Calculated properties

- low-density a-InGaZnO$_{4}$ model with ρ = 5.53 g·cm⁻³, O atom (neighbours Ga at 1.84 Å (which has 4 O), Zn at 2.04 Å (5 O), In at 2.15 Å (5 O), In at 2.50 Å (5 O); 2.38 Å from the defect) at an O vacancy holding one H (charge +1; as H on metal; the missing O was bonded to 3 Ga and 1 Zn; nearest metals Ga at 2.1 Å, Zn at 2.2 Å, Ga at 2.4 Å, Ga at 2.5 Å and Ga at 3.1 Å): LAK on r²SCAN geometries (remark: such values missed their lab check; a learned potential made the glass; the structure isn't a minimum in HSE06) ¹⁷O quadrupole coupling C_Q (eQV_zz/h) 3.36 MHz, EFG asymmetry parameter η 0.68